DFT results

At the AM05 level, the (100) SrLaNiO$_{4}$ surface (space group I4mm) (slab thickness = 9.5 Å) (remark: doubtful) shows a work function φ of 3.5 eV. At the r²SCAN level, HfTaGe (space group P4/nmm) shows a formation energy from the elements of -0.6 eV/atom. According to r2SCAN+D3(BJ)-ATM, Si substituting for C (site 1 of 2) in Hf8C4N (space group R-3m) (1 in 8) has an electronic DOS in a window of about ±0.4 eV centered on the Fermi energy of 0.354 states/eV per atom. At the r²SCAN level, the (001) Ra$_{2}$PdO$_{3}$ surface (space group Immm) (slab thickness = 20.2 Å) shows a calculated lowest direct bandgap of 0.673 eV. At the CHGNet 0.3.0 (machine-learned potential) level, Zn$_{2}$CdO$_{3}$ (space group Cmc2$_{1}$) shows a B$_{0}$ of 111 GPa. At the HSEsol+SOC level, Sc8Ni6InSn (space group P2/m) shows an electronic DOS in a window of about ±0.4 eV centered on the Fermi energy of 0.467 states/eV per atom. At the HSE level, a (110) film of Zr$_{4}$NbPd$_{3}$ (thickness of about 7 Å, with substitution of the outermost Pd by Ag) shows a work function φ of 4.1 eV. At the GGA-PBEsol level, Ba$_{4}$O$_{3}$ (space group P$\bar{4}$3m) shows a shear modulus (VRH average) of 10.39 GPa, a VRH Young's modulus of 28.35 GPa, a single-crystal elastic constant C11 of 43.99 GPa, a single-crystal elastic constant C12 of 30.38 GPa, a single-crystal elastic constant C44 of 13.79 GPa and a ν$_{VRH}$ of 0.365. According to HSEsol, the (010) monoclinic La$_{2}$MnNiO$_{6}$ surface (slab thickness = 5.4 Å) has a magnetization M of 0.5 μ_B/atom. At the GGA-PBEsol level, the (110) surface of LaRhGe (space group I41md) (7.6 Å film) shows a surface formation energy of 1.2 J m-2. At the GGA-PBEsol level, the neutral H interstitial in Ra$_{2}$YMoO$_{6}$ (space group Fm$\bar{3}$m) (30-site supercell) shows an electronic DOS in a window of about ±0.4 eV centered on the Fermi energy of 0.315 states/eV per atom. According to HSE, Ge substituting for Bi in KP2BiSe6 (space group P21) (1 in 4) has a calculated max. energy gap near E$_{F}$ of 1.707 eV, a calculated energy gap between occupied and unoccupied states of 0.920 eV, a net spin magnetic moment per cell of 1 μB and a highest spin moment of any atom of 0.189 μB. At the GGA-PBEsol level, the (100) surface of Sc2PdCu2 (space group P4/mbm) (13.7 Å film) shows a work function φ of 3.2 eV. At the SevenNet-0+D3(BJ) (machine-learned potential) level, LiMgInO$_{3}$ (space group Imm2) (remark: without LO-TO splitting) shows a highest-frequency Γ mode without LO–TO splitting of 551 cm-1. At the PBEsol+SOC level, Ti$_{3}$Cr$_{5}$ (space group Im$\bar{3}$m) shows an electronic DOS in a window of about ±0.4 eV centered on the Fermi energy of 1.400 states/eV per atom, a highest spin moment of any atom of 0.633 μB and a largest orbital moment magnitude on any atom of 0.008 μB. At the BLYP level, the (001) ZrTa$_{5}$Mo$_{6}$ surface (space group Immm) (slab thickness = 6.8 Å) shows an electronic DOS in a window of about ±0.2 eV centered on the Fermi energy of 1.132 states/eV per atom. According to HSE, InGaAl2B2As6 (space group Pm) has an energy of mixing ΔE$_{mix}$ (reference states: InAlBAs$_{3}$ and GaAlBAs$_{3}$, both in space group Pm) of 2.407 meV per atom. At the r²SCAN level, La$_{3}$IrNi$_{2}$Zn$_{3}$ (space group P$\bar{6}$2m) shows a formation energy from the elements of -0.4 eV/atom. At the GGA-PBEsol level, WTi$_{2}$VC$_{4}$ (space group C2/m) shows a formation energy from the elements of -0.6 eV/atom. According to r²SCAN, Ag substituting for Mg in MgPt5As (space group P4/mmm) (1 in 4) has an electronic DOS in a window of about ±0.4 eV centered on the Fermi energy of 0.493 states/eV per atom. According to vdW-DF-C09, the (0001) surface of Ti6Al2O (space group P-3m1) (9.3 Å film) (remark: doubtful: it includes the strain energy of another functional's geometry) has a surface formation energy of 2.7 J m-2. According to SevenNet-0 (machine-learned potential), Cu$_{2}$GeS$_{2}$Se (space group Imm2) (remark: without LO-TO splitting) has a highest-frequency Γ mode without LO–TO splitting of 337 cm-1. According to SCAN+rVV10, a neutral Sn vacancy (next to 6 S) in a sheet of Sn$_{4}$TeS$_{7}$ (36-site supercell) (remark: doubtful) has a conduction band minimum below the vacuum level of 5.5 eV. At the DFT-LDA level, a neutral V vacancy in TiV2Sb (space group P42/mmc) (32-atom cell) shows an electronic DOS in a window of about ±0.4 eV centered on the Fermi energy of 1.244 states/eV per atom.